r2SCAN predicts that C interstitial near the interface of SiO2 on both c-plane faces of 4H-SiC (model no. 3) (0.6 Å into the amorphous SiO2 from interface 2, the C face, (000-1), of 4H-SiC against SiO2, bonded to 1 C + 1 O at charge +2, bonded to 1 C + 1 H + 1 O + 1 Si at charge -2) (remark: one site in one model; includes a wider rearrangement of the stack; the same calculation in HSE06 missed its lab check) has a transition level above valence band of 4H-SiC (+2/0) of 0.30 eV.